Calculated properties

crystal, space group, method, result
Ca6Ge2O, "Fm-3m, no. 225", r²SCAN, C11 98.0 GPa; C12 20.2 GPa; C44 44.5 GPa
Er2S3, P21/m, r²SCAN, C46 2.7 GPa
PrRbHP3O10, "P-1, no. 2", r²SCAN, C24 9.7 GPa; C25 5.5 GPa; C26 -0.3 GPa; C34 12.1 GPa; C35 6.0 GPa; C36 4.3 GPa
antifluorite potassium hexabromoiridate(IV), -, r²SCAN+rVV10, C11 24.3 GPa; C12 19.5 GPa; C44 13.3 GPa
Ni8MnMg3, "R3m, no. 160", r²SCAN, C11 247 GPa; C12 95.0 GPa; C13 86.4 GPa; C33 256 GPa; C44 67.1 GPa; C14 -12.1 GPa
RuK4O4, "I4/m, no. 87", r²SCAN, C16 -8.5 GPa
NiHfScSi2, "C2/m, no. 12", r²SCAN, C46 15.4 GPa
CoY2Si3, "P6/mmm, no. 191", r²SCAN, C11 268 GPa; C12 73.4 GPa; C13 49.6 GPa; C33 158 GPa; C44 68.1 GPa
Pt2Pd6W, "C2/m, no. 12", r²SCAN, C44 112 GPa; C55 101 GPa; C66 113 GPa; C15 -3.7 GPa; C25 3.1 GPa; C35 -2.5 GPa
AgYCa2Se4, "P2/m, no. 10", r²SCAN+rVV10, C44 30.8 GPa; C55 33.6 GPa; C66 34.0 GPa; C15 -9.9 GPa; C25 6.1 GPa; C35 0.3 GPa
Zr3ZnN, Cmcm, r²SCAN, C44 84.4 GPa; C55 84.3 GPa; C66 99.5 GPa
CuAgPO4, "P2_1/c, no. 14", r²SCAN, C46 -10.3 GPa